Simulation summary

1. NaYIn₂I₆ (R3, rhombohedral): DFT-HSE06 calculated VBM–CBM gap 3.5 eV